1. As2 O8 Si1 Sr1, (100)-oriented slab, thickness ≈ 12 Å, indices referred to the ordered cell, Se substituted for the outermost O: GAM vacuum work function 6.25 eV
2. Ca1 Cr2 O8 Sr1 [I-4m2], neutral point defect V<sub>O</sub> (site 1 of 2), 36-atom cell, μ<sub>i</sub> = μ<sub>i</sub>(pure element): r²SCAN E<sub>f</sub> 3.57 eV
3. Mg3 Rh4 Ti1 [R-3m]: LDA (remark: doubtful: it includes the strain energy of another functional's geometry) formation energy -0.65 eV/atom
4. Mg2PdBi [P4/mmm], (110) surface, 9.3 Å film: HSE (remark: doubtful) average DOS within approximately ±0.2 eV of the Fermi level 0.404 states/eV per atom